Task: estimate the r2SCAN ΔSCF on r2SCAN+rVV10 geometries result for a surface Mo atom (bonded to 10 Mo, and to S of the adsorbate; level with the adsorbate-free surface's top heavy atom; one of 3 alike) beside reacted SOCl2 (split into S (on Mo), O (on Mo) and 2 × Cl (on Mo)) on bare Mo(110) (coverage 0.89 per nm²) (remark: other products may be lower).
Answer: EB(Mo 3d5/2) (EF = 0, calibrated to one experimental line) 227.80 eV, binding energy offset of the molybdenum 3d5/2 photoemission peak from the substrate's own peak -0.09 eV, Mo 3d5/2 initial-state shift vs. the substrate line 0.00 eV and final-state contribution to the Mo 3d5/2 core-level shift relative to the substrate peak -0.09 eV